{"formula": "Na2UF6", "sg": "P-3", "xc": "r2SCAN+U", "magnitude of the spin contribution to the uranium magnetic moment in the presence of SOC [μ_B]": 1.59}
{"formula": "NaBeH3", "sg": "P21/c", "xc": "HSE06", "calculated Eg [eV]": 5.89}
{"formula": "RuIrGaAl", "sg": "Pmmm", "xc": "r²SCAN", "mean net atomic charge of Ru from Bader analysis [e]": -1.16, "mean net atomic charge of Ir from Bader analysis [e]": -1.74, "mean net atomic charge of Ga from Bader analysis [e]": 0.71, "mean net atomic charge of Al from Bader analysis [e]": 2.19}
{"formula": "Cs2HfIBr5", "sg": "I4mm", "xc": "r2SCAN+rVV10", "cell volume per atom [Å³ per atom]": 36.3}